{"formula": "P213 RhSi(100) on Fm-3m SrS(100)", "xc": "r2SCAN+rVV10 with HSE06 band edges", "remark": "this method failed a lab check: a barrier's change between two metals on one substrate", "electron Schottky barrier [eV]": 1.28, "hole Schottky barrier [eV]": 2.14}
{"formula": "rhombohedral CaPtF6(01-12)/rhombohedral CaSnF6(01-12)", "xc": "r2SCAN+rVV10", "work of separation [J m-2]": 0.949, "shortest nearest-neighbour distance across the interface [Å]": 2.23, "interface dipole [eV]": -0.00904}
{"formula": "cubic HfO2(110)/monoclinic ZnWO4(110)", "xc": "r2SCAN+rVV10 with HSE06 band edges", "valence band discontinuity ΔE_v (positive if higher in HfO2) [eV]": 0.804, "conduction band discontinuity ΔE_c (positive if higher in HfO2) [eV]": 1.89}
{"formula": "P63mc ZnO(11-20) on P63/mmc K3P(10-10)", "xc": "r2SCAN+rVV10 with HSE06 band edges", "valence band discontinuity ΔE_v (positive if higher in ZnO) [eV]": -2.35, "conduction band discontinuity ΔE_c (positive if higher in ZnO) [eV]": -0.702}